Simulation summary

We ran MACE-MPA-0 (machine-learned potential) on ZrNbVMn (space group Pmma) (2 + 2 superlattice) and found that its bulk modulus B_0 is 164 GPa.

When Eu2HFCl2 (space group P21/m) (2 + 2 superlattice) is calculated with DFT-PBEsol, the formation enthalpy is -2.39 eV per atom.

When Ca4CdSn2 (space group R-3m) is calculated with r²SCAN+rVV10, the mean density of states in a window of roughly ±0.4 eV centred on E_F is 0.222 states/eV per atom.

We ran LDA (VWN) on MoNi3 (space group P4/mmm) (remark: doubtful) and found that its magnetic moment is 0.00 μB/atom.

When Ti2Co4CuRh (space group P4/mmm) (1 + 1 superlattice) is calculated with DFT-r2SCAN (remark: doubtful), the bulk modulus B_0 is 185 GPa.

We ran SevenNet-l3i5 (machine-learned potential) on CoIr2PdSi4 (space group Pm) and found that its VRH shear modulus G is 42.83 GPa, its Hill Young's modulus E_H is 118.5 GPa, its highest phonon frequency at q = 0 for the cell used in the calculation is 413.7 1/cm, its Poisson's ratio (Hill) is 0.383, its aggregate compressional wave velocity V_P is 4.806 km s⁻¹ and its polycrystalline transverse sound velocity is 2.090 km s⁻¹.

We ran DFT-PBEsol on CuPdSe2Te2 (space group P2) (4 + 4 superlattice) and found that its V/N is 21.6 Å³ per atom.

When CsKBa2Sb2 (space group P-3m1) (1 + 1 superlattice) is calculated with DFT-PBEsol, the bulk modulus B_0 is 23 GPa.

We ran DFT-PBEsol on ordered Ti2Al0.5Ga0.5O (space group P-3m1) (2 + 2 superlattice) and found that its V/N is 12.6 Å³ per atom.

We ran LDA (VWN) on CoMoNiW (space group P4/nmm) (1 + 1 superlattice) and found that its magnetic moment is 0.00 μB/atom.

When RhCu3 (space group I4/mmm) is calculated with DFT-r2SCAN (remark: doubtful: it includes the strain energy of another functional's geometry), the formation enthalpy is 0.04 eV per atom.

When AsOYZn (space group P4/nmm) is calculated with DFT-PBEsol, the strong-absorption onset (α = 10 μm⁻¹) is 2.272 eV, the reflectance R at λ = 589 nm is 38.61 %, the refractive index at a wavelength of 589 nm is 4.271, the optical constant k at λ = 589 nm is 0.209, the refractive index at a wavelength of 193 nm is 1.237 and the optical constant k at λ = 193 nm is 1.883.